{"compound": "alpha-alumina", "space_group": "R-3c, rhombohedral", "system": "Au interstitial (Au_{i}), total spin moment of 0 μB in the +1 charge state and 1 μB in the 0 charge state, with a metastable structure in the +1 charge state", "method": "HISS + one-dimensional multiphonon theory with HSE06 coupling", "remark": "one charge is never the lowest (negative U); from an extrapolated curve; other routes probably dominate; such values missed their lab check badly, and real capture can be far faster", "direct multiphonon electron capture cross-section at room temperature, charge state +1 [cm²]": 1e-15}
{"compound": "4H-silicon carbide", "system": "substitutional Ag on the Si site (Ag_{Si}), h configuration on the Si sublattice, M(q = +1) = 2 μ_B, M(q = 0) = 3 μ_B", "method": "DD-r²SCAN + one-dimensional multiphonon theory with HSE06 coupling", "remark": "such values missed their lab check badly, and real capture can be far faster", "direct multiphonon hole capture cross-section at room temperature, charge state 0 [cm²]": 3.6e-15}
{"compound": "wurtzite gallium nitride", "system": "substitutional Ru on the Ga site (Ru_{Ga}), total magnetization (μB): 1 for q = +2, 0 for q = +1", "method": "r²SCAN + one-dimensional multiphonon theory with HSE06 coupling", "remark": "other routes probably dominate; such values missed their lab check badly, and real capture can be far faster", "direct multiphonon hole capture cross-section at room temperature, charge state +1 [cm²]": 2.3e-20}
{"compound": "m-hafnium oxide", "system": "substitutional In on the Hf site paired with a vacancy on the O sublattice (In_{Hf}–V_{O}), O site in a shell of 3 Hf, mean radius 2.08 Å, charge states +1 and 0 with net moments of 0 μB and 1 μB respectively", "method": "HSE06 + one-dimensional multiphonon theory", "remark": "one charge is never the lowest (negative U); near or past the s-wave limit, so it only shows fast capture; such values missed their lab check badly, and real capture can be far faster", "direct multiphonon electron capture cross-section at room temperature, charge state +1 [cm²]": 1.6e-14, "direct multiphonon electron capture cross-section at 150 K, charge state +1 [cm²]": 1.8e-14, "direct multiphonon electron capture cross-section at 450 K, charge state +1 [cm²]": 1.7e-14, "direct multiphonon rate coefficient for electron capture at room temperature into the defect with initial charge q = +1 [cm³/s]": 1.5e-07, "Ea of the electron capture cross section around 300 K, defect initially in charge state +1 [eV]": 0.00}
{"compound": "α-quartz silica", "system": "substitutional Fe on the Si site (Fe_{Si}), total spin moment of 4 μB in the 0 charge state and 5 μB in the -1 charge state, with a metastable structure in the -1 charge state", "method": "DD-r²SCAN + one-dimensional multiphonon theory with HSE06 coupling", "remark": "the carrier changes its orbital on the way; from an extrapolated curve; other routes probably dominate; depends on where the coupling is taken; such values missed their lab check badly, and real capture can be far faster", "direct multiphonon hole capture cross-section at room temperature, charge state -1 [cm²]": 1.7e-24}
{"compound": "silicon-I", "system": "Ge–vacancy pair (Ge_{Si}–V_{Si}), total spin moment of 1 μB in the -1 charge state and 0 μB in the -2 charge state, with a metastable structure in the -1 charge state", "method": "DD-r²SCAN + one-dimensional multiphonon theory with HSE06 coupling", "remark": "one vibration describes it poorly; such values missed their lab check badly, and real capture can be far faster", "direct multiphonon electron capture cross-section at room temperature, charge state -1 [cm²]": 1.2e-17}
{"compound": "beta-silicon nitride", "system": "substitutional As on the Si site (As_{Si}), total magnetization (μB): 0 for q = +1, 1 for q = 0", "method": "HISS + one-dimensional multiphonon theory with HSE06 coupling", "remark": "one charge is never the lowest (negative U); such values missed their lab check badly, and real capture can be far faster", "direct multiphonon hole capture cross-section at room temperature, charge state 0 [cm²]": 4.7e-24}
{"compound": "InGaZnO4", "space_group": "P2/m", "system": "vacancy of Zn next to interstitial H, with its cations ordered, net spin 1 μB at charge +2 and 0 μB at charge +1", "method": "DD-r²SCAN + one-dimensional multiphonon theory with HSE06 coupling", "remark": "the carrier changes its orbital on the way; other routes probably dominate; depends on where the coupling is taken; such values missed their lab check badly, and real capture can be far faster", "direct multiphonon electron capture cross-section at room temperature, charge state +2 [cm²]": 7.5e-22}
{"compound": "β-Ga2O3", "space_group": "C2/m", "system": "N on O's site, on the O site with 3 Ga neighbours at a mean 1.91 Å, net spin 0 μB at charge +3 and 1 μB at charge +2, in a metastable form at charge +3", "method": "HISS + one-dimensional multiphonon theory with HSE06 coupling", "remark": "one charge is never the lowest (negative U); a lower electronic state was found; the host also self-traps holes; the repulsion is overstated; such values missed their lab check badly, and real capture can be far faster", "direct multiphonon hole capture cross-section at room temperature, charge state +2 [cm²]": 4.1e-24}
{"compound": "diamond (carbon)", "system": "substitutional Os (Os_{C}), total magnetization (μB): 1 for q = +1, 0 for q = 0", "method": "r²SCAN + one-dimensional multiphonon theory with HSE06 coupling", "remark": "one charge would lose its carrier to a band; other routes probably dominate; such values missed their lab check badly, and real capture can be far faster", "direct multiphonon hole capture cross-section at room temperature, charge state 0 [cm²]": 1.6e-22}
{"compound": "diamond-cubic germanium", "space_group": "Fd-3m, cubic", "system": "substitutional Ir (Ir_{Ge}), total magnetization (μB): 1 for q = 0, 0 for q = -1", "method": "HSE06 + one-dimensional multiphonon theory", "remark": "the spin is unsure; from an extrapolated curve; other routes probably dominate; such values missed their lab check badly, and real capture can be far faster", "direct multiphonon hole capture cross-section at room temperature, charge state -1 [cm²]": 1.3e-15, "direct multiphonon hole capture cross-section at 150 K, charge state -1 [cm²]": 4.1e-17, "direct multiphonon hole capture cross-section at 450 K, charge state -1 [cm²]": 4.6e-15, "hole trapping coefficient at room temperature via direct multiphonon emission, trap charge state -1 prior to capture [cm³/s]": 2.4e-08, "apparent activation energy Eσ for hole capture at charge -1, from the cross-section near 300 K [eV]": 0.10}
{"compound": "monoclinic zirconia", "space_group": "P21/c, monoclinic", "system": "substitutional Ru on the Zr site (Ru_{Zr}), total magnetization (μB): 2 for q = 0, 1 for q = -1", "method": "r²SCAN + one-dimensional multiphonon theory with HSE06 coupling", "remark": "from an extrapolated curve; such values missed their lab check badly, and real capture can be far faster", "direct multiphonon electron capture cross-section at room temperature, charge state 0 [cm²]": 1.2e-18}
{"compound": "HfSiO4 (hafnium silicate)", "space_group": "I41/amd, tetragonal", "system": "substitutional Al on the Si site (Al_{Si}), total magnetization (μB): 2 for q = +1, 1 for q = 0", "method": "DD-r²SCAN + one-dimensional multiphonon theory with HSE06 coupling", "remark": "the same atoms are lower as another defect; the carrier changes its orbital on the way; from an extrapolated curve; near or past the s-wave limit, so it only shows fast capture; such values missed their lab check badly, and real capture can be far faster", "direct multiphonon hole capture cross-section at room temperature, charge state 0 [cm²]": 1.3e-14}
{"compound": "bixbyite In2O3", "space_group": "Ia-3", "system": "Be on In's site, on the In site with 6 O neighbours at a mean 2.19 Å, net spin 1 μB at charge 0 and 0 μB at charge -1", "method": "DD-r²SCAN + one-dimensional multiphonon theory with HSE06 coupling", "remark": "the same atoms are lower as another defect; such values missed their lab check badly, and real capture can be far faster", "direct multiphonon electron capture cross-section at room temperature, charge state 0 [cm²]": 1.5e-18}